a-InZnO (In:Zn = 1:1), O atom (neighbours Zn at 1.97 Å (which has 3 O), Zn at 2.03 Å (4 O), In at 2.13 Å (5 O), In at 2.22 Å (6 O); 2.93 Å from the defect) at an O vacancy (charge +1; the missing O was bonded to 1 In and 2 Zn; nearest metals Zn at 1.7 Å, Zn at 1.9 Å, In at 2.1 Å, Zn at 3.4 Å and Zn at 3.5 Å) / LAK on r²SCAN geometries (remark: a learned potential made the glass; this form is never the stable one in HSE06) / net s spin on the atom (in its PAW sphere) 0.003 electrons / net p spin on the atom (in its PAW sphere) 0.041 electrons
amorphous indium gallium zinc oxide with an atomic ratio of In:Ga:Zn = 5:1:6, Zn atom (neighbours O at 1.98, 2.02 and 2.05 Å; H at 1.89 Å; nearest metal Zn at 2.82 Å; 1.89 Å from the defect) at an O vacancy holding two H (charge +1; as two H on metals; the missing O was bonded to 4 Zn; nearest metals Zn at 1.8 Å, Zn at 1.9 Å, Zn at 1.9 Å, Zn at 2.1 Å and Ga at 3.5 Å) / r²SCAN (remark: a learned potential made the glass; the structure isn't a minimum in HSE06; this form is never the stable one in HSE06) / net s spin on the atom (in its PAW sphere) -0.002 electrons / net p spin on the atom (in its PAW sphere) 0.009 electrons / net d spin on the atom (in its PAW sphere) 0.018 electrons
amorphous In-Ga-Zn oxide (In:Ga:Zn = 2:1:2), O atom (neighbours Ga at 1.85 Å (which has 4 O), Zn at 2.02 Å (4 O), In at 2.23 Å (4 O), In at 2.34 Å (6 O); 2.58 Å from the defect) at an O vacancy (charge +1; the missing O was bonded to 1 In, 1 Ga and 1 Zn; nearest metals In at 2.1 Å, Zn at 2.2 Å, Ga at 2.5 Å, Zn at 3.4 Å and Zn at 3.5 Å) / LAK on r²SCAN geometries (remark: a learned potential made the glass; it may ionize in a larger cell; this form is never the stable one in HSE06) / net s spin on the atom (in its PAW sphere) 0.006 electrons / net p spin on the atom (in its PAW sphere) 0.055 electrons
amorphous InGaZnO4 of low density (4.75 g/cm³), O atom (neighbours Ga at 1.86 Å (which has 4 O), In at 2.15 Å (5 O), In at 2.30 Å (5 O), In at 2.30 Å (4 O); 3.57 Å from the defect) at an O vacancy holding one H (charge 0; as H on metal; the missing O was bonded to 1 In, 1 Ga and 1 Zn; nearest metals Zn at 1.7 Å, Ga at 1.9 Å, In at 2.8 Å, Ga at 3.2 Å and Zn at 3.7 Å) / LAK on r²SCAN geometries (remark: a learned potential made the glass; it may ionize in a larger cell; this form is never the stable one in HSE06) / net s spin on the atom (in its PAW sphere) 0.008 electrons / net p spin on the atom (in its PAW sphere) 0.037 electrons
a-InGaO (In:Ga = 2:1), In atom (neighbours O at 2.02, 2.03, 2.11, 2.36 and 2.51 Å; nearest metal Ga at 3.18 Å; 2.6 Å from the defect) at an O vacancy (charge +1; the missing O was bonded to 1 In and 2 Ga; nearest metals Ga at 2.1 Å, Ga at 2.5 Å, In at 2.6 Å, In at 3.3 Å and Ga at 3.3 Å) / LAK on r²SCAN geometries (remark: a learned potential made the glass; it may ionize in a larger cell; this form is never the stable one in HSE06) / net s spin on the atom (in its PAW sphere) 0.005 electrons / net p spin on the atom (in its PAW sphere) 0.001 electrons / net d spin on the atom (in its PAW sphere) 0.000 electrons
amorphous In-Zn oxide (In:Zn = 1:2), O atom (neighbours Zn at 1.96 Å (which has 4 O), Zn at 2.02 Å (4 O), Zn at 2.02 Å (5 O), In at 2.16 Å (5 O); 2.48 Å from the defect) at interstitial H (charge 0; as H on metal; nearest metals Zn at 1.7 Å, In at 2.1 Å, In at 2.5 Å, Zn at 2.9 Å and Zn at 3.0 Å) / HSE06 on r²SCAN geometries (remark: a learned potential made the glass; the structure isn't a minimum in HSE06; this form is never the stable one in HSE06) / net s spin on the atom (in its PAW sphere) 0.005 electrons / net p spin on the atom (in its PAW sphere) 0.130 electrons
a-GaZnO (Ga:Zn = 1:5), Zn atom (neighbours O at 1.92, 1.95 and 1.96 Å; nearest metal Zn at 2.53 Å; 2.18 Å from the defect) with the most spin in its sphere at an O vacancy (charge +1; the missing O was bonded to 5 Zn; nearest metals Zn at 2.2 Å, Zn at 2.2 Å, Zn at 2.3 Å, Zn at 2.4 Å and Zn at 2.7 Å) / r²SCAN (remark: a learned potential made the glass; it may ionize in a larger cell; this form is never the stable one in HSE06) / net s spin on the atom (in its PAW sphere) 0.050 electrons / net p spin on the atom (in its PAW sphere) 0.047 electrons / net d spin on the atom (in its PAW sphere) 0.009 electrons
amorphous In-Ga-Zn oxide (In:Ga:Zn = 1:3:6), Zn atom (neighbours O at 1.90, 2.00 and 2.00 Å; nearest metal Zn at 2.84 Å; 1.88 Å from the defect) at an O vacancy (charge +1; the missing O was bonded to 1 Ga and 3 Zn; nearest metals Zn at 1.7 Å, Zn at 1.9 Å, Zn at 2.2 Å, Zn at 2.9 Å and Ga at 2.9 Å) / LAK on r²SCAN geometries (remark: a learned potential made the glass; this form is never the stable one in HSE06) / net s spin on the atom (in its PAW sphere) 0.021 electrons / net p spin on the atom (in its PAW sphere) 0.025 electrons / net d spin on the atom (in its PAW sphere) 0.012 electrons
amorphous In-Ga oxide (In:Ga = 1:2), In atom (neighbours O at 2.12, 2.16, 2.16, 2.17, 2.24 and 2.29 Å; nearest metal Ga at 3.16 Å; 5.08 Å from the defect) at an O vacancy (charge +1; the missing O was bonded to 2 In and 2 Ga; nearest metals Ga at 1.7 Å, In at 2.0 Å, In at 2.4 Å, Ga at 2.5 Å and Ga at 3.4 Å) / HSE06 on r²SCAN geometries (remark: a learned potential made the glass; this form is never the stable one in HSE06) / net s spin on the atom (in its PAW sphere) 0.003 electrons / net p spin on the atom (in its PAW sphere) 0.001 electrons / net d spin on the atom (in its PAW sphere) 0.001 electrons
a-GaZnO (Ga:Zn = 1:2), Zn atom (neighbours O at 1.93, 1.97, 2.07 and 2.07 Å; nearest metal Ga at 2.87 Å; 1.84 Å from the defect) at an O vacancy (charge +1; the missing O was bonded to 2 Ga and 1 Zn; nearest metals Zn at 1.8 Å, Ga at 1.9 Å, Ga at 2.3 Å, Zn at 2.8 Å and Ga at 3.4 Å) / HSE06 on r²SCAN geometries (remark: a learned potential made the glass; it may ionize in a larger cell; this form is never the stable one in HSE06) / net s spin on the atom (in its PAW sphere) 0.009 electrons / net p spin on the atom (in its PAW sphere) 0.007 electrons / net d spin on the atom (in its PAW sphere) 0.007 electrons
amorphous indium gallium zinc oxide with an atomic ratio of In:Ga:Zn = 1:3:2, Ga atom (neighbours O at 1.81, 1.85 and 1.87 Å; H at 1.84 Å; nearest metal Zn at 2.83 Å; 1.79 Å from the defect) at an O vacancy holding one H (charge 0; as H on metal; the missing O was bonded to 2 Ga and 1 Zn; nearest metals Ga at 1.8 Å, Ga at 1.9 Å, Zn at 2.6 Å, Ga at 3.5 Å and Zn at 3.6 Å) / HSE06 on r²SCAN geometries (remark: a learned potential made the glass; this form is never the stable one in HSE06) / net s spin on the atom (in its PAW sphere) 0.047 electrons / net p spin on the atom (in its PAW sphere) 0.050 electrons / net d spin on the atom (in its PAW sphere) 0.011 electrons
a-InZnO (In:Zn = 1:5), O atom (neighbours Zn at 1.97 Å (which has 4 O), Zn at 2.04 Å (4 O), In at 2.11 Å (5 O), Zn at 2.18 Å (4 O); H at 2.18 Å; 2.18 Å from the defect) at interstitial H (charge 0; as H on metal; nearest metals Zn at 1.6 Å, Zn at 1.8 Å, In at 2.7 Å, Zn at 2.9 Å and Zn at 2.9 Å) / HSE06 on r²SCAN geometries (remark: a learned potential made the glass; the structure isn't a minimum in HSE06; this form is never the stable one in HSE06) / net s spin on the atom (in its PAW sphere) 0.007 electrons / net p spin on the atom (in its PAW sphere) 0.133 electrons
amorphous indium gallium zinc oxide with an atomic ratio of In:Ga:Zn = 4:1:1, In atom (neighbours O at 2.17, 2.19, 2.19, 2.27, 2.29 and 2.33 Å; nearest metal Zn at 2.89 Å; 4.27 Å from the defect) at an O vacancy (charge +1; the missing O was bonded to 3 In; nearest metals In at 1.8 Å, In at 2.3 Å, In at 2.7 Å, In at 3.8 Å and In at 3.9 Å) / HSE06 on r²SCAN geometries (remark: a learned potential made the glass; it may ionize in a larger cell; this form is never the stable one in HSE06) / net s spin on the atom (in its PAW sphere) 0.009 electrons / net p spin on the atom (in its PAW sphere) 0.001 electrons / net d spin on the atom (in its PAW sphere) 0.000 electrons
amorphous indium gallium zinc oxide with an atomic ratio of In:Ga:Zn = 2:3:1, H atom (neighbours In at 1.98 Å (which has 5 O), In at 2.00 Å (5 O); nearest O at 2.46 and 2.60 Å) at an O vacancy holding one H (charge 0; as H on metal; the missing O was bonded to 1 In and 2 Ga; nearest metals Ga at 1.8 Å, Ga at 1.9 Å, In at 2.2 Å, Ga at 3.5 Å and Ga at 3.8 Å) / HSE06 on r²SCAN geometries (remark: a learned potential made the glass; this form is never the stable one in HSE06) / net s spin on the atom (in its PAW sphere) 0.017 electrons
amorphous indium gallium zinc oxide with an atomic ratio of In:Ga:Zn = 1:2:1, Ga atom (neighbours O at 1.84, 1.89, 1.94, 2.04 and 2.04 Å; nearest metal Zn at 2.83 Å; 4.02 Å from the defect) at an O vacancy holding one H (charge 0; as H on metal; the missing O was bonded to 2 Ga and 1 Zn; nearest metals Ga at 1.6 Å, Zn at 2.1 Å, Ga at 2.3 Å, Ga at 3.1 Å and Zn at 3.1 Å) / LAK on r²SCAN geometries (remark: a learned potential made the glass; this form is never the stable one in HSE06) / net s spin on the atom (in its PAW sphere) 0.001 electrons / net p spin on the atom (in its PAW sphere) 0.002 electrons / net d spin on the atom (in its PAW sphere) 0.001 electrons
amorphous In-Ga oxide (In:Ga = 1:1), Ga atom (neighbours O at 1.79, 1.85 and 1.86 Å; nearest metal In at 2.93 Å; 1.66 Å from the defect) with the most spin in its sphere at an O vacancy (charge +1; the missing O was bonded to 2 In and 1 Ga; nearest metals Ga at 1.7 Å, In at 1.9 Å, In at 2.7 Å, Ga at 3.1 Å and Ga at 3.3 Å) / LAK on r²SCAN geometries (remark: a learned potential made the glass; this form is never the stable one in HSE06) / net s spin on the atom (in its PAW sphere) 0.064 electrons / net p spin on the atom (in its PAW sphere) 0.089 electrons / net d spin on the atom (in its PAW sphere) 0.011 electrons